Relaxed structures from a DFT study of these cases:
- C on O's site with added H near the interface of amorphous HfO2 on amorphous InGaZn4O7
- C on O's site near the interface of amorphous HfO2 on amorphous InGaZn4O7

They can include metastable forms and reference structures, such as a clean host or a free molecule. Learned potentials proposed many of the starting structures, and made any amorphous part.

A periodic cell (CGa11Hf40In11O156Zn44, charge +6), relaxed in r2SCAN:
263
Lattice="11 0 0 0 11 0 0 0 26.5684" pbc="T T T"
O 4.479 8.579 0.087
O 0.04 7.12 0.543
O 3.033 6.454 0.594
In 1.605 2.45 0.801
O 6.919 8.952 0.821
O 9.81 9.527 0.765
Zn 7.438 7.076 1.048
Zn 0.293 10.766 0.999
Zn 5.969 1.758 1.347
O 6.296 5.508 1.259
Zn 2.884 8.361 1.253
O 1.402 4.425 1.378
In 8.09 10.551 1.471
O 5.221 10.95 1.476
O 1.903 9.901 1.635
Zn 4.529 5.977 1.828
O 10.974 1.534 1.997
Zn 10.234 8.045 2.071
O 7.899 1.452 2.244
Zn 3.407 10.992 2.191
Zn 5.69 9.184 2.37
O 2.724 1.806 2.466
O 5.473 3.194 2.526
O 9.021 4.09 2.616
Zn 7.041 4.265 2.569
Ga 9.418 2.325 2.731
O 8.579 7.238 2.735
O 4.419 7.832 2.698
Zn 1.675 5.155 3.057
O 7.145 9.981 3.524
O 3.581 5.477 3.592
Zn 1.082 1.813 3.69
In 3.835 3.179 3.7
O 0.303 6.249 3.927
O 10.373 9.102 3.878
In 9.133 5.651 4.033
O 4.076 10.509 4.059
Ga 3.82 7.211 4.295
Zn 8.288 8.659 4.294
Zn 5.868 0.209 4.372
O 1.825 3.526 4.358
O 10.056 1.865 4.507
O 7.165 4.84 4.489
Ga 0.497 7.892 4.74
O 2.3 8.272 4.664
Zn 10.218 10.91 4.686
O 5.112 2.052 5.051
O 1.328 0.265 5.155
Ga 2.79 10.016 5.198
Zn 6.483 3.34 5.412
Zn 0.901 4.765 5.561
O 8.204 7.226 5.592
Zn 6.567 6.153 5.803
O 4.914 7.28 5.8
O 9.946 4.979 5.953
Zn 9.639 3.031 6.13
O 9.024 10.39 6.128
O 6.077 10.814 6.404
O 0.147 7.897 6.562
Ga 1.234 1.372 6.665
O 7.826 2.406 6.733
Zn 4.728 1.3 6.777
O 5.586 4.654 6.838
Zn 5.4 8.983 6.758
Ga 7.778 0.487 6.905
O 0.581 3.047 6.872
O 2.097 5.734 6.862
O 3.337 9.487 6.929
Zn 4.064 5.811 7.075
In 9.378 6.668 7.223
Zn 10.383 9.594 7.355
O 2.895 1.159 7.481
Zn 1.952 7.687 7.619
O 0.104 0.398 7.791
Zn 1.454 4.329 8.069
O 7.955 5.474 8.266
In 6.7 3.64 8.383
O 6.45 8.29 8.365
O 5.275 2.028 8.524
Ga 2.714 10.488 8.467
O 7.772 0.257 8.744
O 3.614 7.012 8.697
O 9.569 8.343 8.685
O 1.435 9.179 8.861
O 10.698 4.867 9.22
Zn 3.431 2.304 9.321
Zn 4.754 8.424 9.422
Ga 0.276 0.95 9.523
O 10.488 2.663 9.525
Zn 5.867 0.5 9.568
O 2.494 3.982 9.612
In 7.874 9.305 9.566
O 4.252 10.287 9.587
In 6.909 6.373 9.773
O 2.042 0.792 9.937
C 10.605 3.822 10.001
O 5.485 4.813 9.961
In 3.579 5.614 10.239
O 7.357 3.002 10.373
In 0.057 9.042 10.462
O 10.141 0.04 10.641
Zn 8.246 1.269 10.587
Ga 10.267 6.027 10.816
O 0.667 7.079 10.949
O 5.82 7.708 10.896
O 7.032 10.779 11.131
O 4.138 1.963 11.176
O 8.503 5.839 11.2
O 10.547 4.089 11.262
O 9.005 8.485 11.274
Zn 5.608 3.321 11.371
In 3.351 10.855 11.523
Zn 8.425 3.866 11.829
O 1.642 9.658 11.993
O 3.542 6.532 12.117
Zn 1.997 7.751 12.318
Zn 2.682 2.358 12.399
Zn 8.565 9.912 12.421
Zn 10.321 0.899 12.519
O 8.761 1.944 12.471
Ga 5.029 7.835 12.605
O 4.745 9.712 12.566
Zn 8.278 7.18 12.708
Zn 6.173 0.075 12.969
O 0.982 1.617 12.977
O 5.057 4.105 13.081
O 6.521 7.099 13.519
O 3.682 0.865 13.643
O 8.063 4.321 13.693
Zn 3.492 5.182 13.666
O 10.154 10.164 13.675
O 6.407 1.813 13.883
O 7.413 9.869 13.916
Zn 1.237 10.657 13.852
O 2.641 3.369 14.043
O 1.402 7.371 14.039
Zn 6.289 5.148 14.146
O 9.439 6.921 14.227
Ga 8.134 2.481 14.272
O 4.292 7.922 14.384
Zn 10.798 8.303 14.56
Zn 4.085 10.197 14.619
Hf 4.64 2.442 14.653
Hf 0.785 2.593 14.887
O 10.703 4.352 14.861
Zn 0.916 5.749 15.043
O 9.629 1.811 15.213
O 2.248 9.657 15.212
Hf 9.009 5.362 15.432
O 2.856 5.673 15.44
Hf 8.74 10.244 15.405
Hf 6.194 7.981 15.515
O 1.016 0.793 15.573
O 4.974 4.165 15.842
Hf 2.768 7.746 15.809
O 7.019 6.003 15.866
O 5.408 9.857 15.98
O 7.955 3.587 16.143
O 7.9 8.686 16.22
O 7.595 0.647 16.252
O 10.465 9.369 16.25
O 4.781 1.507 16.357
O 0.847 7.152 16.445
O 1.704 3.275 16.621
O 4.779 7.289 16.858
Hf 3.257 4.531 17.119
Hf 1.273 10.44 17.06
Hf 8.822 2.006 17.339
O 9.574 5.933 17.302
Hf 5.876 0.27 17.416
Hf 6.545 4.617 17.411
O 2.614 8.884 17.581
Hf 10.432 7.746 17.735
O 10.42 0.786 17.922
O 2.187 0.822 18.08
O 10.187 3.362 18.187
O 2.886 6.149 18.259
Hf 0.981 2.319 18.44
O 4.85 4.19 18.383
O 7.603 3.225 18.566
Hf 4.079 7.936 18.61
O 7.772 0.592 18.694
O 0.248 9.495 18.717
O 4.999 9.864 18.709
O 7.412 5.853 18.772
O 8.792 8.648 18.765
O 2.357 3.771 19.069
O 5.297 1.525 19.167
Hf 9.11 4.803 19.279
O 0.512 7.056 19.368
Hf 9.468 10.53 19.526
O 5.638 7.445 19.823
Hf 4.238 3.176 20.064
Hf 1.841 5.595 20.075
Hf 7.684 7.715 20.173
O 0.827 1.953 20.422
Hf 7.28 1.977 20.428
Hf 1.165 8.787 20.419
O 2.542 10.274 20.391
Hf 4.507 10.93 20.371
O 2.945 7.551 20.45
O 10.946 4.655 20.564
O 9.176 1.229 20.661
O 9.04 6.405 20.733
O 8.588 3.704 20.865
O 5.929 3.459 21.025
O 10.981 10.367 21.042
O 3.493 1.582 21.114
O 3.559 4.906 21.105
O 8.488 9.523 21.131
O 6.316 0.375 21.253
Hf 10.291 2.708 21.524
Hf 4.805 7.41 21.709
Hf 1.739 0.639 21.774
O 4.759 9.47 21.812
O 10.974 7.966 22.043
O 6.815 8.009 22.1
O 1.434 5.942 22.209
Hf 10.216 5.868 22.35
O 5.786 5.889 22.627
O 7.583 2.276 22.655
Hf 6.598 10.041 22.736
Hf 9.926 9.831 22.797
O 10.972 1.171 22.854
O 1.785 3.248 22.877
Hf 6.655 4.066 22.891
O 1.79 9.645 22.85
O 10.361 3.938 23.143
Hf 3.03 4.663 23.092
O 8.334 5.507 23.29
O 3.565 7.242 23.285
Hf 1.537 7.664 23.468
O 8.34 10.841 23.508
O 4.7 3.48 23.563
O 2.485 0.96 23.684
O 8.873 8.271 23.759
O 5.762 0.477 24.149
Hf 7.183 7.049 24.059
Hf 0.623 2.45 24.449
O 6.015 8.796 24.442
O 10.985 6.665 24.462
Hf 7.806 1.498 24.599
O 10.923 9.584 24.608
Hf 4.151 1.872 24.779
O 2.493 5.678 24.793
O 7.33 3.613 24.884
Zn 9.247 4.125 24.88
Hf 1.946 10.413 24.888
O 9.624 2.043 24.989
O 5.67 6.08 25.219
O 2.237 8.411 25.25
Hf 4.001 7.145 25.387
O 2.492 2.873 25.52
Hf 9.912 8.073 25.594
O 3.719 0.014 25.73
O 0.062 4.065 25.694
O 8.281 6.928 25.852
O 0.92 0.829 25.978
Hf 5.604 10.15 26.003
Zn 6.026 4.379 26.185
O 7.299 0.386 26.255
O 5.264 2.567 26.266
Hf 1.147 5.625 26.344

A periodic cell (CGa11Hf40In11O156Zn44, charge +6), relaxed in r2SCAN:
263
Lattice="11 0 0 0 11 0 0 0 26.5684" pbc="T T T"
O 4.471 8.566 0.097
O 0.049 7.067 0.495
O 3.044 6.424 0.589
In 1.57 2.416 0.83
O 6.897 8.932 0.817
O 9.818 9.451 0.781
Zn 7.407 7.049 1.021
Zn 0.283 10.71 1.011
O 6.262 5.484 1.264
Zn 2.888 8.318 1.279
Zn 5.967 1.726 1.382
O 1.423 4.397 1.415
In 8.102 10.488 1.484
O 5.211 10.918 1.503
O 1.895 9.854 1.646
Zn 4.49 5.913 1.86
O 10.936 1.484 2.001
Zn 10.266 7.91 2.095
Zn 3.398 10.939 2.213
O 7.861 1.377 2.275
Zn 5.681 9.128 2.376
O 2.688 1.74 2.48
O 5.432 3.174 2.541
O 8.972 4.027 2.571
Zn 6.997 4.249 2.588
Ga 9.377 2.268 2.739
O 8.526 7.205 2.685
O 4.405 7.779 2.717
Zn 1.573 5.153 3.12
O 7.125 9.912 3.549
O 3.508 5.433 3.613
Zn 1.041 1.697 3.695
In 3.782 3.135 3.695
O 0.196 6.419 3.662
O 10.311 9.111 3.893
In 9.102 5.612 3.961
O 4.037 10.443 4.092
O 1.77 3.436 4.346
Ga 3.809 7.163 4.321
Zn 8.265 8.563 4.28
Zn 5.84 0.138 4.377
O 10.002 1.783 4.517
O 7.154 4.779 4.525
Ga 0.456 7.9 4.727
O 2.279 8.227 4.679
Zn 10.12 10.846 4.766
O 5.057 1.961 5.022
O 1.278 0.232 5.21
Ga 2.736 9.974 5.223
Zn 6.413 3.264 5.348
O 8.273 7.12 5.561
Zn 0.964 4.561 5.661
O 10.009 4.846 5.74
O 4.926 7.205 5.817
Zn 6.63 6.034 5.973
Zn 9.572 2.964 6.097
O 9.019 10.291 6.276
O 6.039 10.762 6.423
O 0.146 7.894 6.558
Ga 1.163 1.382 6.691
O 7.774 2.327 6.733
Zn 5.37 8.925 6.715
Zn 4.676 1.252 6.763
O 5.405 4.478 6.763
O 2.068 5.697 6.829
Ga 7.742 0.414 6.955
O 0.504 3.042 7.001
Zn 3.983 5.721 7.009
O 3.261 9.423 6.964
In 9.485 6.435 7.133
O 2.832 1.123 7.483
Zn 10.402 9.506 7.494
Zn 1.899 7.667 7.588
O 10.921 0.525 7.815
O 7.67 5.46 7.95
Zn 1.162 4.539 8.225
In 6.6 3.581 8.309
O 6.392 8.276 8.333
O 5.201 1.975 8.52
Ga 2.669 10.466 8.466
O 10.607 5.539 8.71
O 3.513 7.028 8.694
O 7.713 0.203 8.805
O 9.421 8.064 8.775
O 1.208 9.313 8.834
Zn 3.364 2.333 9.283
Zn 4.704 8.396 9.4
Ga 0.285 0.962 9.512
Zn 5.833 0.5 9.601
O 2.385 3.987 9.617
In 6.839 6.362 9.606
In 7.79 9.259 9.599
O 4.202 10.26 9.589
O 5.412 4.823 9.908
O 2.029 0.798 9.954
Ga 10.075 6.672 10.025
O 10.836 2.918 10.108
In 3.506 5.606 10.206
O 7.314 3.045 10.322
O 10.125 0.217 10.698
Zn 8.208 1.33 10.671
In 0.124 9.291 10.721
O 5.887 7.754 10.844
C 0.264 3.662 10.915
O 8.579 5.921 10.944
O 0.525 7.271 10.963
O 4.128 2 11.142
O 6.986 10.89 11.224
Zn 5.581 3.368 11.341
O 9.008 8.607 11.267
In 3.399 10.884 11.518
Zn 8.362 4.081 11.68
O 0.519 4.421 11.742
O 3.557 6.555 12.075
O 1.71 9.723 12.097
Zn 1.946 7.68 12.268
O 8.922 2.267 12.367
Zn 2.773 2.349 12.472
Zn 8.412 9.886 12.476
Zn 10.275 0.973 12.65
Zn 8.395 7.081 12.598
Ga 5.074 7.854 12.564
O 4.749 9.711 12.56
Zn 6.103 0.185 13.036
O 1.011 1.685 12.966
O 5.093 4.173 13.065
O 6.608 7.173 13.456
O 3.881 0.915 13.623
O 8.104 4.502 13.601
O 10.111 10.224 13.632
Zn 3.529 5.229 13.669
O 6.522 1.944 13.876
Zn 1.241 10.69 13.876
O 1.446 7.424 14.035
O 7.333 9.943 13.99
O 2.722 3.375 14.094
Zn 6.322 5.258 14.099
Ga 8.226 2.664 14.196
O 9.461 7.003 14.207
O 4.346 7.904 14.365
Zn 10.835 8.332 14.579
Zn 4.117 10.214 14.614
Hf 4.749 2.53 14.681
Hf 0.83 2.651 14.898
O 10.724 4.399 14.866
Zn 0.937 5.799 15.033
O 9.662 1.863 15.131
O 2.302 9.701 15.211
Hf 9.039 5.456 15.421
O 2.87 5.703 15.436
Hf 8.756 10.293 15.407
O 1.045 0.828 15.547
Hf 6.239 8.044 15.484
O 5.013 4.243 15.845
O 7.043 6.067 15.845
Hf 2.814 7.78 15.799
O 5.421 9.897 16
O 8.004 3.655 16.081
O 7.946 8.724 16.222
O 10.502 9.43 16.227
O 7.634 0.684 16.27
O 4.861 1.575 16.37
O 0.872 7.21 16.427
O 1.72 3.316 16.633
O 4.812 7.343 16.845
Hf 3.279 4.57 17.128
Hf 1.31 10.479 17.058
Hf 8.844 2.062 17.31
O 9.599 5.992 17.29
Hf 5.914 0.306 17.437
Hf 6.573 4.67 17.397
O 2.64 8.92 17.576
Hf 10.458 7.796 17.731
O 10.434 0.837 17.901
O 2.207 0.872 18.067
O 10.209 3.411 18.163
O 2.907 6.186 18.249
O 4.881 4.225 18.379
Hf 0.992 2.359 18.45
O 7.618 3.259 18.52
Hf 4.109 7.971 18.603
O 7.791 0.63 18.701
O 0.274 9.542 18.707
O 5.023 9.898 18.72
O 7.442 5.891 18.761
O 8.819 8.677 18.76
O 2.38 3.807 19.068
O 5.318 1.553 19.174
Hf 9.14 4.842 19.281
O 0.528 7.091 19.354
Hf 9.487 10.564 19.526
O 5.658 7.468 19.821
Hf 4.26 3.205 20.062
Hf 1.851 5.625 20.079
Hf 7.705 7.745 20.176
O 0.838 1.976 20.424
Hf 7.297 1.997 20.429
O 2.96 7.578 20.446
Hf 1.185 8.818 20.416
O 2.555 10.311 20.389
Hf 4.519 10.959 20.38
O 10.963 4.679 20.553
O 9.189 1.241 20.675
O 8.611 3.708 20.826
O 9.046 6.426 20.751
O 5.945 3.477 21.036
O 10.998 10.39 21.043
O 3.505 1.615 21.118
O 3.575 4.931 21.102
O 8.514 9.536 21.116
O 6.329 0.4 21.265
Hf 10.301 2.731 21.529
Hf 4.816 7.423 21.705
Hf 1.75 0.663 21.786
O 4.759 9.489 21.811
O 0 7.987 22.024
O 6.819 8.038 22.1
O 1.448 5.951 22.2
Hf 10.217 5.896 22.387
O 5.805 5.901 22.61
O 7.607 2.303 22.661
O 1.813 9.66 22.849
Hf 9.93 9.83 22.789
Hf 6.578 10.063 22.756
O 10.978 1.185 22.854
O 1.79 3.251 22.887
Hf 6.641 4.068 22.924
O 10.369 3.955 23.145
Hf 3.032 4.673 23.086
O 8.329 5.493 23.304
O 3.578 7.235 23.282
Hf 1.551 7.674 23.459
O 8.339 10.836 23.508
O 4.695 3.487 23.588
O 2.479 0.973 23.704
O 8.894 8.248 23.732
Hf 7.185 7.056 24.047
O 5.762 0.487 24.161
O 10.983 6.656 24.411
Hf 0.63 2.44 24.46
O 6.013 8.8 24.45
Hf 7.811 1.489 24.613
O 10.93 9.57 24.6
Hf 4.144 1.877 24.813
O 2.498 5.668 24.79
O 7.329 3.596 24.908
Zn 9.246 4.117 24.881
Hf 1.95 10.407 24.896
O 9.631 2.034 24.987
O 5.678 6.067 25.205
O 2.246 8.404 25.242
Hf 4.006 7.133 25.391
O 2.483 2.866 25.559
Hf 9.925 8.051 25.588
O 3.72 0.01 25.741
O 0.057 4.046 25.704
O 8.277 6.933 25.838
O 0.911 0.805 25.993
Hf 5.602 10.141 26.025
Zn 6.022 4.366 26.197
O 7.315 0.357 26.263
O 5.271 2.546 26.295
Hf 1.176 5.574 26.363

A periodic cell (CGa11Hf40In11O156Zn44, charge +5, net moment 1 μB), relaxed in r2SCAN:
263
Lattice="11 0 0 0 11 0 0 0 26.5684" pbc="T T T"
O 4.471 8.574 0.076
O 0.024 7.09 0.509
O 3.026 6.451 0.591
In 1.562 2.463 0.815
O 6.888 8.96 0.835
O 9.807 9.482 0.786
Zn 0.261 10.753 1.006
Zn 7.403 7.088 1.052
O 6.257 5.52 1.259
Zn 2.893 8.36 1.269
Zn 5.97 1.764 1.372
O 1.399 4.44 1.407
In 8.095 10.526 1.492
O 5.213 10.96 1.464
O 1.906 9.913 1.577
Zn 4.497 5.98 1.86
O 10.938 1.535 1.986
Zn 10.262 7.953 2.111
Zn 3.394 0.011 2.166
O 7.88 1.447 2.231
Zn 5.672 9.205 2.402
O 2.688 1.809 2.469
O 5.439 3.209 2.531
O 8.977 4.115 2.579
Zn 6.997 4.296 2.595
Ga 9.385 2.353 2.708
O 8.517 7.278 2.728
O 4.395 7.847 2.707
Zn 1.593 5.233 3.091
O 7.133 9.995 3.538
O 3.524 5.511 3.606
O 0.217 6.505 3.649
Zn 1.048 1.803 3.696
In 3.789 3.201 3.693
O 10.329 9.2 3.873
In 9.107 5.694 3.996
O 4.065 10.556 4.025
O 1.774 3.538 4.317
Ga 3.797 7.247 4.323
Zn 8.289 8.678 4.324
Zn 5.854 0.245 4.378
O 10.026 1.911 4.48
O 7.143 4.88 4.502
Ga 0.489 7.993 4.714
O 2.3 8.352 4.662
Zn 10.167 10.969 4.677
O 5.051 2.091 5.067
O 1.313 0.333 5.212
Ga 2.796 10.089 5.205
Zn 6.405 3.4 5.427
Zn 0.943 4.672 5.616
O 8.253 7.244 5.634
O 10.005 4.991 5.791
O 4.935 7.324 5.792
Zn 6.61 6.191 5.881
Zn 9.594 3.084 6.081
O 9.023 10.486 6.158
O 6.098 10.87 6.383
O 0.123 7.99 6.517
Ga 1.188 1.434 6.736
O 7.804 2.473 6.728
O 2.115 5.753 6.747
Zn 5.408 9.034 6.743
Zn 4.676 1.28 6.782
O 5.565 4.697 6.846
Ga 7.764 0.566 6.925
O 0.496 3.096 6.945
O 3.466 9.695 6.9
Zn 4.03 5.845 7.049
In 9.498 6.631 7.236
Zn 10.385 9.682 7.354
O 2.845 1.228 7.545
Zn 1.688 7.484 7.777
O 0.033 0.521 7.885
Zn 1.275 4.494 8.142
O 7.933 5.485 8.208
In 6.679 3.657 8.384
O 6.426 8.319 8.364
O 5.261 2.046 8.505
Ga 2.708 10.482 8.465
O 10.94 5.851 8.626
O 3.532 7.028 8.679
O 9.57 8.507 8.698
O 7.723 0.335 8.766
O 1.405 9.183 8.829
Zn 3.403 2.343 9.28
O 2.58 4.07 9.445
Zn 4.708 8.423 9.379
In 7.842 9.377 9.511
Zn 5.824 0.558 9.608
Ga 0.288 0.996 9.623
O 4.242 10.29 9.599
In 6.972 6.399 9.753
O 2.045 0.763 9.982
O 10.811 2.887 10.042
O 5.55 4.815 9.972
In 3.659 5.638 10.222
O 7.326 2.96 10.38
Ga 10.417 5.882 10.359
In 10.962 9.011 10.43
O 10.101 0.071 10.666
Zn 8.248 1.26 10.652
C 0.215 3.767 10.832
O 5.685 7.569 10.841
O 8.701 5.723 11.066
O 0.477 7.114 11.128
O 4.097 1.999 11.152
O 8.825 8.464 11.23
O 6.975 10.833 11.177
Zn 5.583 3.31 11.363
In 3.325 10.819 11.526
O 0.988 3.876 11.756
Zn 8.398 3.901 11.755
O 1.604 9.627 12
O 3.497 6.473 12.136
Zn 1.94 7.694 12.29
O 8.926 2.098 12.435
Zn 2.629 2.368 12.364
O 4.707 9.626 12.537
Zn 8.362 9.77 12.463
Zn 10.294 0.789 12.578
Zn 8.416 7.019 12.615
Ga 5.021 7.769 12.587
Zn 6.063 0.108 12.988
O 1.017 1.459 13.027
O 5.067 4.105 13.091
O 6.594 7.098 13.447
O 3.868 0.823 13.593
O 8.091 4.371 13.652
Zn 3.469 5.133 13.66
O 10.053 10.101 13.658
Zn 1.255 10.577 13.843
O 6.485 1.858 13.87
O 7.295 9.896 13.99
O 2.689 3.265 14.088
Zn 6.314 5.18 14.091
O 1.425 7.386 14.067
Ga 8.197 2.528 14.227
O 9.459 6.9 14.23
O 4.332 7.85 14.389
Zn 10.791 8.295 14.536
Hf 4.695 2.444 14.646
Zn 4.118 10.152 14.616
Hf 0.812 2.551 14.897
O 10.716 4.314 14.879
Zn 0.898 5.748 15.019
O 9.626 1.776 15.204
O 2.29 9.643 15.214
Hf 9.022 5.351 15.432
O 2.839 5.63 15.433
Hf 8.726 10.231 15.406
Hf 6.224 7.966 15.484
O 1.012 0.754 15.588
O 7.022 5.989 15.839
Hf 2.783 7.71 15.801
O 4.975 4.148 15.864
O 5.403 9.812 16.022
O 7.971 3.582 16.124
O 7.94 8.639 16.209
O 10.481 9.36 16.24
O 7.594 0.615 16.287
O 4.8 1.484 16.346
O 0.857 7.128 16.458
O 1.7 3.237 16.636
O 4.807 7.255 16.856
Hf 3.255 4.501 17.12
Hf 1.29 10.409 17.064
Hf 8.813 1.995 17.332
O 9.574 5.923 17.304
Hf 5.87 0.25 17.427
Hf 6.538 4.611 17.397
O 2.628 8.856 17.574
Hf 10.431 7.738 17.72
O 10.405 0.777 17.935
O 2.18 0.797 18.095
O 10.181 3.349 18.188
O 2.889 6.127 18.252
Hf 0.971 2.296 18.448
O 4.851 4.18 18.392
O 7.591 3.214 18.549
Hf 4.096 7.909 18.597
O 7.764 0.585 18.717
O 0.25 9.482 18.713
O 4.995 9.846 18.73
O 7.411 5.844 18.763
O 8.792 8.643 18.77
O 2.352 3.753 19.072
O 5.284 1.51 19.173
Hf 9.109 4.796 19.274
O 0.508 7.043 19.363
Hf 9.464 10.524 19.53
O 5.643 7.428 19.828
Hf 4.234 3.163 20.068
Hf 1.835 5.582 20.071
Hf 7.684 7.706 20.177
O 0.821 1.94 20.432
Hf 7.277 1.967 20.431
O 2.946 7.539 20.443
Hf 1.163 8.772 20.413
O 2.536 10.262 20.406
Hf 4.5 10.917 20.383
O 10.942 4.644 20.563
O 9.171 1.214 20.679
O 9.034 6.392 20.739
O 8.586 3.686 20.849
O 5.923 3.445 21.034
O 10.979 10.354 21.042
O 3.485 1.571 21.127
O 3.552 4.894 21.104
O 8.48 9.514 21.137
O 6.307 0.373 21.266
Hf 10.283 2.701 21.528
Hf 4.798 7.401 21.708
Hf 1.732 0.626 21.788
O 4.757 9.46 21.822
O 10.976 7.961 22.036
O 6.809 7.999 22.101
O 1.432 5.934 22.204
Hf 10.21 5.864 22.365
O 5.776 5.876 22.617
O 7.585 2.278 22.661
Hf 6.6 10.03 22.741
Hf 9.926 9.821 22.801
O 10.963 1.161 22.858
O 1.78 3.24 22.887
Hf 6.639 4.055 22.907
O 1.78 9.644 22.869
O 10.356 3.933 23.146
Hf 3.024 4.657 23.09
O 8.322 5.494 23.294
O 3.56 7.236 23.285
Hf 1.53 7.655 23.469
O 8.339 10.837 23.506
O 4.69 3.471 23.575
O 2.462 0.958 23.704
O 8.87 8.257 23.75
Hf 7.176 7.043 24.059
O 5.763 0.475 24.158
O 10.967 6.652 24.437
O 6.023 8.794 24.444
Hf 0.624 2.43 24.455
Hf 7.8 1.486 24.608
O 10.909 9.577 24.619
Hf 4.142 1.865 24.8
O 2.485 5.667 24.79
O 7.324 3.604 24.898
Zn 9.245 4.106 24.884
Hf 1.937 10.402 24.913
O 9.621 2.035 24.988
O 5.659 6.067 25.207
O 2.223 8.394 25.251
Hf 3.991 7.135 25.391
O 2.487 2.865 25.543
Hf 9.902 8.063 25.603
O 3.716 0.006 25.731
O 0.061 4.043 25.707
O 8.257 6.937 25.856
O 0.903 0.823 25.983
Hf 5.608 10.146 26.014
Zn 6.019 4.376 26.199
O 7.323 0.355 26.252
O 5.269 2.555 26.276
Hf 1.151 5.607 26.353
